According to MACE-MPA-0 (machine-learned potential), hexagonal Laves phase Ir2Mg (10-10) (8.9-Å-thick slab) has a surface energy σ of 1.70 J/m^2.
At the PET-OMAD-S (machine-learned potential) level, TiZnN2 (010) (Pna21, No. 33) (13.0-Å-thick slab) shows a surface energy σ of 1.73 J/m^2.
At the PET-OMAD-S+D3(BJ) (machine-learned potential) level, Zn3MgTe4 (11-20) (P3m1, No. 156) (8.7-Å-thick slab) shows a surface energy σ of 0.51 J/m^2.
At the HISS level, Ru2ZrSi2 (100) (I4/mmm, No. 139) (8.1-Å-thick slab) (remark: doubtful: it includes the strain energy of another functional's geometry) shows a surface energy σ of 2.84 J/m^2.
According to r2SCAN meta-GGA, CsCl-type CsH (110) (Pm-3m, No. 221) (10.5-Å-thick slab) has a surface energy σ of 0.20 J/m^2.
According to PET-OMat-S (machine-learned potential), Heusler InCu2Nd (110) (4.7-Å-thick slab) has a surface energy σ of 0.93 J/m^2.
At the HSE06 hybrid DFT level, Cu3ScY2 (101) (P4/mmm, No. 123) (15.9-Å-thick slab) (remark: doubtful: it includes the strain energy of another functional's geometry) shows a surface energy σ of 1.47 J/m^2.
At the DFT-LDA level, Cd5S4Se (100) (I-4, No. 82) (4.6-Å-thick slab) (remark: doubtful: it includes the strain energy of another functional's geometry) shows a surface energy σ of 0.71 J/m^2.
At the BEEF-vdW level, Al3CuY2 (11-20) (P3m1, No. 156) (6.6-Å-thick slab) (remark: doubtful: it includes the strain energy of another functional's geometry) shows a surface energy σ of 1.33 J/m^2.
At the DFT-LDA level, CuNi4Pt5 (110) (P4/mmm, No. 123) (3.8-Å-thick slab) (remark: doubtful: it includes the strain energy of another functional's geometry) shows a surface energy σ of 2.88 J/m^2.
According to HSE06 hybrid DFT, BiRhSr (010) (P21/m, No. 11) (9.0-Å-thick slab) (remark: doubtful: it includes the strain energy of another functional's geometry) has a surface energy σ of 0.89 J/m^2.
At the HSE06 hybrid DFT level, SnRhY2 (010) (P21/m, No. 11) (7.7-Å-thick slab) (remark: doubtful: it includes the strain energy of another functional's geometry) shows a surface energy σ of 1.21 J/m^2.
At the HSEsol level, GaMnB (110) (Cmmm, No. 65) (11.1-Å-thick slab) (remark: doubtful: it includes the strain energy of another functional's geometry) shows a surface energy σ of 0.57 J/m^2.
According to r2SCAN+rVV10+SOC, Zn2PtTa (110) (P4mm, No. 99) (8.0-Å-thick slab) has a surface energy σ of 2.16 J/m^2.
At the DFT (PBEsol) level, NiMoNb2 (110) (P4/mmm, No. 123) (6.8-Å-thick slab) shows a surface energy σ of 2.51 J/m^2.
According to DFT-LDA, ScYAsTe (11-20) (R3m, No. 160) (6.0-Å-thick slab) (remark: doubtful: it includes the strain energy of another functional's geometry) has a surface energy σ of 1.22 J/m^2.
At the HSE12s level, TaTiO4 (001) (P21/c, No. 14) (10.1-Å-thick slab) (remark: doubtful: it includes the strain energy of another functional's geometry) shows a surface energy σ of 1.46 J/m^2.
Measurements on CaF2 (fluorite, Fm-3m) find a surface energy of 0.45 J/m² (controlled cleavage). At the DFT-LDA level, alpha-CaF2 (311) (8.2-Å-thick slab) (remark: doubtful: it includes the strain energy of another functional's geometry) shows a surface energy σ of 1.14 J/m^2.
According to HSE06 hybrid DFT, Au2V3 (110) (I4/mmm, No. 139) (8.6-Å-thick slab) (remark: doubtful: it includes the strain energy of another functional's geometry) has a surface energy σ of 1.79 J/m^2.
According to r2SCAN meta-GGA, RuTi3 (110) (P4/mmm, No. 123) (6.4-Å-thick slab) has a surface energy σ of 2.11 J/m^2.
At the PET-OMAD-S (machine-learned potential) level, AgK4Cl5 (100) (I4, No. 79) (14.3-Å-thick slab) shows a surface energy σ of 0.16 J/m^2.
At the PET-MAD-S 1.6 (machine-learned potential) level, CdRbGeAs2 (110) (P-1, No. 2) (12.5-Å-thick slab) shows a surface energy σ of 0.32 J/m^2.
At the r2SCAN meta-GGA level, AgDyTe2 (100) (P-421m, No. 113) (3.5-Å-thick slab) shows a surface energy σ of 0.47 J/m^2.
According to DFT (PBEsol), ZnAgPtSc (110) (F-43m, No. 216) (4.5-Å-thick slab) has a surface energy σ of 1.23 J/m^2.
According to r2SCAN+SOC, BiRuAs (010) (P21/c, No. 14) (6.4-Å-thick slab) (remark: doubtful: it includes the strain energy of another functional's geometry) has a surface energy σ of 0.91 J/m^2.
According to EAM (force field), Zr4Mg3 (0001) (P63/m, No. 176) (9.9-Å-thick slab) has a surface energy σ of 1.22 J/m^2.
At the r2SCAN meta-GGA level, the (010) surface of WCrO4 (Cmmm) (10.0 Å film) (remark: not the ground state) shows a surface energy σ of 1.00 J/m^2.
According to r2SCAN+D3(BJ), the (010) surface of Cd2STe (Pmc21) (22.5 Å film) has a surface energy σ of 0.39 J/m^2.
At the HISS+SOC level, Sn2SrAs2 (11-20) (R-3m, No. 166) (6.3-Å-thick slab) (remark: doubtful: it includes the strain energy of another functional's geometry) shows a surface energy σ of 0.50 J/m^2.
According to r2SCAN meta-GGA, MoN2 (11-20) (P-6m2, No. 187) (8.7-Å-thick slab) has a surface energy σ of 3.26 J/m^2.
At the DFT (PBEsol) level, the (100) surface of RuCo2Ni2 (C2/m) (3.6 Å film) shows a surface energy σ of 2.74 J/m^2.
According to LDA+SOC, NaCl-type NpSe (110) (10.1-Å-thick slab) (remark: doubtful: it includes the strain energy of another functional's geometry) has a surface energy σ of 1.49 J/m^2.